First-principles data

compound & case & method & remark & result \\
\hline
hydroxyl-covered ($\bar{1}$11) face of monoclinic-phase HfO$_2$ with 2.3 singly coordinated and 2.3 bridging OH species per nm² & reaction MoO2Cl2 → MoO2Cl* + Cl* at a full inhibitor layer of butanethiol (bound by BuSH + OH* → C4H9S* + H2O; 3.8 per nm²), 1.31 nm² cell & rev-vdW-DF2//r2SCAN+rVV10 & not checked against measurements; in the adsorbed product the ligand only bridges to the surface & adsorbed-product state energy with respect to the isolated reactants -1.07 eV \\
bare W(110) & reaction HfCp(NMe2)3 → C11H22HfN3* + H* (by C-H scission; HfCp(NMe2)3 = (cyclopentadienyl)tris(dimethylamido)hafnium) at a full inhibitor layer of aniline (bound by aniline → C6H6N* + ½ H2; 2.7 per nm²), less one molecule per cell,, 1.48 nm² cell, gas at 10 Pa & transition-state theory on r2SCAN+rVV10 & not checked against measurements; an unconfirmed saddle; assumes that the H is carried off; its electronic state is in doubt; with estimated vibrations & log10(net TOF / s⁻¹) at 150 °C, without competing reactions 4.1; log10(net TOF / s⁻¹) at 250 °C, without competing reactions 3.8; log10(net TOF / s⁻¹) at 350 °C, without competing reactions 2.3 \\
amorphous SiO2 with 4.1 OH per nm² & reaction O-[C10H23Si]* + HfCp(NMe2)3 → O-Hf(C5H5)(NMe2)2* + [C10H23Si]NMe2 (HfCp(NMe2)3 = (cyclopentadienyl)tris(dimethylamido)hafnium) at a full inhibitor layer of (dimethylamino)dimethyl(octyl)silane (bound by SiMe2(nOct)(NMe2) + H* → SiC10H23* + C2H7N; 2.8 per nm²), 1.45 nm² cell & r2SCAN+rVV10 & not checked against measurements; a higher saddle may lie on the way; an unconfirmed saddle; one patch of a glass that a learned potential made; the slab has a lower form & E$_{TS}$ − E(separated reactants) 2.45 eV; activation barrier from the adsorbed state 3.52 eV \\
clean (100) surface of TiN & Mo(CO)6 adsorbed on a full inhibitor layer of ethanol (bound by EtOH → C2H5O* + ½ H2; 6.7 per nm²), 1.78 nm² cell & r2SCAN+rVV10 & its electronic state is in doubt & d(C_mol···H_inh), shortest 2.79 angstrom; precursor Mo height relative to the top of the undisturbed layer (highest heavy atom) 4.1 angstrom; net charge of the adsorbed molecule by Bader charge analysis -0.01 e \\
Ru(0001)-(2×2)-O (0.25 ML, hcp sites) & bis(ethylcyclopentadienyl)ruthenium adsorbed on a full inhibitor layer of (dimethylamino)trimethylsilane (bound by SiMe3(NMe2) → SiC3H9* + C2H6N*; 1.1 per nm²), less one molecule per cell,, 1.76 nm² cell & optB88-vdW//r2SCAN+rVV10 & not checked against measurements & molecular ΔE$_{ads}$ (negative for binding) -1.46 eV \\